compound & space group & case & functional & remark & result \\
\hline
tantalum trialuminide & I4/mmm, no. 139 & D022 structure, uniaxial tension along [100] at a constant hydrostatic pressure of 4 GPa, all other stress components relaxed, stress and strain measured from the hydrostatic state & r²SCAN & - & minimum eigenvalue of the acoustic tensor at 10% tensile strain 54.0 GPa; minimum eigenvalue of the acoustic tensor at 12.5% tensile strain 33.1 GPa \\
reaction Rh(cod)(Cp)* → Rh(cyclo[CCHCHCHCH])(cod)* + H* on Rh(211) precovered with 7.9 O per nm² & - & 1.78 nm² cell, cod: 1,5-cyclooctadiene & harmonic transition-state theory on RPBE//rev-vdW-DF2 & the surface itself rearranges; the layer rearranges into a higher form than its reference, and a lower one may exist; an adsorbate's ring lies on the surface, and has nearly left its metal; may be too fast, as any rise to the separated fragments isn't counted; the reactant is unbound in this method, so this means little & log10(k$_1$/s⁻¹), forward step, T = 200 °C 7.7; log10(k$_1$/s⁻¹), forward step, T = 300 °C 8.9; log10(k$_1$/s⁻¹), forward step, T = 400 °C 9.7 \\